Within DFT (PBE), ordered In₀.₇₅Ga₀.₂₅As₀.₅Sb₀.₅ (No. 8) is found to have a calculated band gap of 0.00 eV.

Within DFT (PBE), CaC₂ (001) (No. 63) (4.8 Å film) is found to have a surface energy of 1.41 J/m2.